Calculated properties

With r²SCAN+D3(BJ), we obtain for Cu substituting for Mg (site 3 of 3) in Mg2Pt3Al in Cmmm (1 in 12) (remark: doubtful: it includes the strain energy of another functional's geometry) a substitution energy of 1.11 eV. Calculations on a neutral Se vacancy (site 3 of 3) in Pb3Se2Te in P2/m (24-atom cell, from the pure elements) with DFT (r2SCAN) yield a defect formation energy of 2.50 eV.